- Sc₅ZrSb₆ (space group C2/m, #12), neutral missing scandium atom (site 2 of 3), vs. pure elements, 48 atoms/cell: BEEF-vdW (remark: doubtful: it includes the strain energy of another functional's geometry) formation energy 2.50 eV
- Ba₂Pt₅Au₅ (space group Pmmm, #47), silver substituting for gold (6-fold site), 1 of 10 replaced: LDA density of states within about 0.4 eV of the Fermi energy 0.453 states/eV per atom